Simulation summary

Formula  Space group  System  Functional  Result
Be2BPN4  I-4  -  hybrid DFT (HSE06)  lattice contribution to the a-axis thermal conductivity at 300 K (HSE06 + BTE) 269.62 W m⁻¹ K⁻¹; HSE06 phonon thermal conductivity in the b direction at 300 K from Boltzmann transport theory 269.62 W m⁻¹ K⁻¹; c-axis κl at T = 300 K obtained by solving the BTE at the HSE06 level 304.13 W m⁻¹ K⁻¹; MFP below which phonons contribute 50% of κ_lat at 300 K (HSE06, BTE) 251.7 nm; mean lattice contribution to the thermal conductivity at 300 K with all elements monoisotopic (Boltzmann equation, HSE06) 292.71 W m⁻¹ K⁻¹; four-phonon scattering rate normalized to the total rate for heat-carrying phonons at 300 K (BTE at the HSE06 level) 1.5 %
CsAgTe  P6_3/mmc  -  r²SCAN+rVV10  computed E_gap 1.0 eV
Li3La6ZnIn3Se16  R3c  temperature: 300  DFT (r2SCAN)  c-axis lattice thermal conductivity at 300 K from the Boltzmann transport equation with r2SCAN 1.04 W m⁻¹ K⁻¹
CuAl3SiAs4Se  P1  -  DFT (r2SCAN)  V/N 22 Å3/atom
PtSnSe3  Pnma  -  r²SCAN+rVV10  computed E_gap 0.0 eV
AlW3O8  P-1  -  r²SCAN+U  shear modulus 105 GPa; elastic modulus 273 GPa
(10-11)-oriented Mg2Ir3Si surface  P6_3/mmc  -  DFT (r2SCAN)  work function φ 4.0 eV
NaLiSi12C12  P3m1  -  DFT (r2SCAN)  calculated density 2.94 g/cm3; cohesive energy per atom 6.00 eV atom⁻¹